Q: What does DFT (r2SCAN) give for Sc2Sb (I4/mmm, tetragonal)?
A: The magnetisation μ_0M is 0.23 T and the spin polarisation at the Fermi level is 17 %.

Q: What does DFT (r2SCAN) give for Sr2Mg3Au2 (C2/m)?
A: The reflectance at 450 nm is 65 %, the reflectance at 550 nm is 71 %, the reflectance at 633 nm is 67 % and the reflectance at 650 nm is 67 %.

Task: estimate the DFT (r2SCAN) result for Sm5Ge3C (P63/mcm, hexagonal).
Answer: average Bader volume of Sm 20.1 Å^3, average Bader volume of Ge 33.4 Å^3 and average Bader volume of C 17.7 Å^3

Q: What does DFT (r2SCAN) give for CaBiTaO6 (P-31c)?
A: The stiffness matrix element C11 is 220 GPa, the stiffness matrix element C12 is 119 GPa, the stiffness matrix element C13 is 55.1 GPa, the stiffness matrix element C33 is 97.6 GPa, the stiffness matrix element C44 is 41.5 GPa and the stiffness matrix element C15 is 9.8 GPa.

Task: estimate the DFT (r2SCAN) result for Nb2Rh5Pt5 (C2/m).
Answer: formation energy -0.5 eV per atom

Q: What does r2SCAN+U give for PbNiPdO4 (Imma, orthorhombic)?
A: The effective mass of holes in the b direction is 0.40 m0, the hole effective mass along [001] is 1.1 m0 and the m_h* (∥ a) is 1.8 m0.

Q: What does DFT (r2SCAN) give for VMo2S4 (C2/c, monoclinic)?
A: The DOS effective mass m_d* of the conduction band is 4.4 m0, the N_C (300 K) is 2.3e+20 cm^-3, the gap to the next-higher conduction band in the same spin channel is 0.00 eV, the hole effective mass is 1.6 m0, the m_h* (DOS) is 2.0 m0 and the effective density of states in the valence band at room temperature is 6.9e+19 cm^-3.

Q: What does DFT (r2SCAN) give for Zn4MnOS4 (Cm, monoclinic)?
A: The conduction-band effective mass is 0.28 m0.

Q: What does DFT (r2SCAN) give for NbRu3Si2 (P4/mmm, tetragonal)?
A: The formation energy is -0.6 eV per atom.

Q: What does r2SCAN+rVV10 give for Cs4ScNp3S8 (R-3m)?
A: The valence band edge splitting ΔE_v between spin channels is 2.17 eV and the conduction band edge splitting ΔE_c between spin channels is 0.28 eV.

Q: What does DFT (r2SCAN) give for Ni3Si (P63/mmc)?
A: The C_abs/V of a small sphere in water (400–700 nm) is 20 μm²/μm³ and the C_abs/V of a small sphere in water (700–1350 nm) is 3.9 μm²/μm³.

Task: estimate the DFT (r2SCAN) result for SrLaPt8B2 (P6/mmm, hexagonal).
Answer: per-atom electron population of the occupied B(2p) states 2.5 and mean energy of the filled boron 2p states measured from the Fermi level -5.23 eV

Task: estimate the DFT (r2SCAN) result for HfPdPt6 (P4/mmm, tetragonal).
Answer: shortest Hf–Pt bond length 2.80 Å, shortest Pd–Pt bond length 2.80 Å and distance between nearest platinum atoms 2.80 Å

Task: estimate the DFT (r2SCAN) result for Y2ZrIr4Ge3 (P-4m2, tetragonal).
Answer: density of states at the Fermi level 0.41 per eV per atom

Task: estimate the DFT (r2SCAN) result for the 237Np Mössbauer spectrum of K2PbNpCl8 (P2/m).
Answer: neptunium isomer shift referenced to NpAl2 -4 mm/s

Q: What does hybrid DFT (HSE06) give for Sr5(PO4)3Cl (P63/m)?
A: The calculated smallest direct gap is 7.03 eV and the calculated energy gap including spin-orbit interaction is 6.92 eV.

Task: estimate the DFT (r2SCAN) result for Mg3Rh2P2 (Pbcm, orthorhombic).
Answer: Rh 4d partial density of states at the Fermi level per eV per Rh atom 0.30 and P 3p partial density of states at the Fermi level per eV per P atom 0.28

Task: estimate the DFT (r2SCAN) result for La3YAg4 (P4/mmm, tetragonal).
Answer: zz component of the Y electric-field-gradient tensor in its principal axis system 3.20 ×10²¹ V/m² and (V_xx − V_yy)/V_zz at the Y site 0.00

Task: estimate the r2SCAN+rVV10 result for SbF3 (P4/nmm, tetragonal).
Answer: dE_g/dP -115 meV/GPa, calculated hydrostatic deformation potential of the gap (dE_g/dlnV) 2.12 eV, calculated rate of change of the minimum vertical gap with the natural logarithm of volume 2.12 eV and modulus of hydrostatic compression 18.5 GPa

Task: estimate the r2SCAN+rVV10 result for Cs3K2AuAs2 (R-3m, rhombohedral).
Answer: DOS effective mass m_d* of the conduction band 0.29 m0, N_C (300 K) 3.9e+18 cm^-3, gap to the next-higher conduction band 0.00 eV, hole effective mass 1.4 m0, m_h* (DOS) 7.3 m0 and effective density of states in the valence band at room temperature 4.9e+20 cm^-3

Task: estimate the DFT (r2SCAN) result for NaAu(SO4)2 (P21/c, monoclinic).
Answer: calculated smallest direct gap 2.29 eV and calculated energy gap including spin-orbit interaction 2.29 eV

Task: estimate the r2SCAN+rVV10 result for LaY2Se3 (P-3m1).
Answer: color coordinate L* 74, CIELAB red-green coordinate a* 3, CIELAB b* 43 and CIELAB chroma C* 43

Q: What does r2SCAN+U give for Ag2NiRhO4 (P2/m)?
A: The zz component of the Ni electric-field-gradient tensor in its principal axis system is 0.55 ×10²¹ V/m², the (V_xx − V_yy)/V_zz at the Ni site is 0.81, the Ni quadrupolar coupling constant C_Q (absolute value) is 2.14 MHz, the Ni NQR frequency ν_NQR (highest line) is 1.18 MHz, the zz component of the Rh electric-field-gradient tensor in its principal axis system is -4.01 ×10²¹ V/m² and the (V_xx − V_yy)/V_zz at the Rh site is 0.03.

Task: estimate the hybrid DFT (HSE06) result for RbKIn2Cl8 (I-4).
Answer: calculated smallest direct gap 5.05 eV and calculated energy gap including spin-orbit interaction 5.03 eV